DFT results

Si(100)-(2×1), with one OH and one H on each dimer, and every OH on the same side of the row, then modified (OH replaced by F: 3.4 per nm²), recoil ejection of F from the surface, kick along the outward normal to the F atom, which has 1 F-Si bond to the surface and is outermost, 1.18 nm² cell at 0 K, one trajectory after a recoil of 6.816 eV / r2SCAN molecular dynamics / instantaneous restoring force experienced by F at time 6.76 fs 3.90 eV/Å / instantaneous restoring force experienced by F at time 14.86 fs 3.04 eV/Å / instantaneous restoring force experienced by F at time 23.86 fs 2.24 eV/Å / instantaneous restoring force experienced by F at time 35.86 fs 1.18 eV/Å / instantaneous restoring force experienced by F at time 50.86 fs 0.57 eV/Å / instantaneous restoring force experienced by F at time 67.36 fs 0.28 eV/Å